r2SCAN molecular dynamics predicts that the recoil ejection of H from the surface of (100) silicon substrate, originally bare with buckled dimers in a p(2×2) pattern, that has taken up 3.4 × 10¹⁴ H atoms cm⁻² (PKA: outermost H with 1 H–Si bond to the surface, direction: outward normal, cell: 1.18 nm², temperature: 0 K) (remark: this method missed its lab check on differences between elements' cohesive energies; from the kinematics of one elastic head-on hit from behind, so not a sputtering threshold) has an E$_{min}$ for He ions to deliver the threshold recoil of 5.61 eV, an E$_{min}$ for Ne ions to deliver the threshold recoil of 19.9 eV, an E$_{min}$ for Ar ions to deliver the threshold recoil of 37.5 eV, an E$_{min}$ for Kr ions to deliver the threshold recoil of 76.7 eV, an E$_{min}$ for Xe ions to deliver the threshold recoil of 119 eV and an electron energy E$_{e}$ required to produce the threshold recoil in a head-on elastic collision of 1.65 keV. DD-PBE0 on HSE06 geometries gives a Mo interstitial ($\mathrm{Mo_{i}}$) in 4H-SiC (P6$_{3}$mc) (4H polytype, charge +1, spin 1/2, about C3v symmetry, nucleus: Mo with 6 Si at 2.19 to 2.57 Å and 6 C at 2.19 to 2.31 Å, part of the defect and with the most spin) a site spin magnetisation (Voronoi-cell integration) of 0.576 electrons. TASK gives an O vacancy with 2 N in place of 2 O beside it near the interface of amorphous SiO$_{2}$ on amorphous InGaZnO$_{4}$ (in the amorphous SiO$_{2}$, 0.3 Å away from interface 1) (remark: one site in one model; shallow levels aren't counted; involves a charge at which two N have bonded as N2 or its anion; the defect moves or rebonds away from this site; includes a wider rearrangement of the stack) a stable defect charge at E$_{F}$ − E$_{V}$ = 0, with E$_{V}$ that of a-InGaZnO$_{4}$ of 6 e and an equilibrium charge state at E$_{F}$ = E$_{C}$ in a-InGaZnO$_{4}$ of 0.00 e. harmonic transition-state theory on r2SCAN+rVV10//rev-vdW-DF2 predicts that SiH$_{2}$OCH$_{3}$(ads) → CH$_{3}$O(ads) + SiH$_{2}$(ads) on HfSi(210) (Si termination, cell axes b < c < a) (remark: the same calculation in rev-vdW-DF2 missed its lab check on barriers) has a log10 of the forward rate constant in s⁻¹ at 200 °C of 6.7, a log10 of the forward rate constant in s⁻¹ at 300 °C of 7.9, a log10 of the forward rate constant in s⁻¹ at 400 °C of 8.8 and a log10 of the reverse rate constant in s⁻¹ at 300 °C, per site at unit coverages of 6.5. PBEsol on rescaled r2SCAN geometries predicts that the V_Si–S complex in orthorhombic ZrSi$_{2}$ (Cmcm) (minimum-energy V_Si site, local environment of S: 8 Si, 4 Zr) (remark: not checked against measurements; includes the vacancy's move to another kind of site) has a ZPE-uncorrected E$_{bind}$(S_i–vacancy) with attraction taken as positive of 3.85 eV and a S–vacancy binding energy (relative to interstitial S, positive for attraction, with r2SCAN ZPE correction) of 3.85 eV. r2SCAN gives the Σ51 (551)[1-10] symmetric tilt grain boundary in fcc Cu (elongated normal to the grain boundary at 0 K with transverse dimensions constrained, 48-site bicrystal of least width 2.5 Å, boundaries separated by 12 Å, 450 eV plane-wave cutoff, strain based on the clean bicrystal's length, positive values tensile) (remark: not fully relaxed) a normal stress σ$_{n}$ (ε = 22.5%) of 12.5 GPa, a normal stress σ$_{n}$ (ε = 24%) of 12.8 GPa, a normal stress σ$_{n}$ (ε = 27%) of 13.2 GPa and a normal stress σ$_{n}$ (ε = 30%) of 13.1 GPa. r2SCAN predicts that a Zn atom (bonded to 4 O; 3.74 Å from the defect) at an O vacancy with one H 3.4 Å away (charge -1; as H on metal; the missing O was bonded to 1 Ga and 2 Zn; the metals nearest to the vacant site are Zn at 1.6 Å, Zn at 1.7 Å, Zn at 2.1 Å, Zn at 2.2 Å and Zn at 3.3 Å) in a-InGaZnO (In:Ga:Zn = 1:1:4) (remark: not checked against measurements; a learned potential made the glass; it may ionize in a larger cell; metals trap two of the electrons, and in HSE06 such forms are almost never as stable as charge +1; includes a lasting rearrangement of the glass; without the cell's charged background, about 0.2 eV higher per unit of positive charge; with the core hole its sign may differ) has an initial-state ΔBE(Zn 1s) vs. the Zn mean in the defect-free film of -0.07 eV and an initial-state Zn 1s core-level shift (CLS) from the same atom's binding energy in the pristine structure of 0.00 eV. PBE0-D3(BJ) on r2SCAN+rVV10 geometries gives the reaction Si-O + H2S → Si-SH + H-O of one molecule with one Si-O bond in amorphous carbon-doped silicon oxide (SiCOH) with a methyl/Si molar ratio of unity (represented by Si$_{22}$C$_{22}$O$_{33}$H$_{66}$) (one site picked for a low-lying TS, d(Si–O) = 1.63 Å, ∠Si–O–Si = 132°, attacked Si bound to 3 O + 1 C, leaving O to 2 Si) (remark: barely checked against measurements; the glass is a bond-switching model; probably about 0.2 eV too low, to judge by coupled cluster on molecules) an energy of the activated complex relative to the free gas and the bare glass of 1.33 eV and an energy barrier relative to the most stable pre-reaction complex at the bond of 1.75 eV.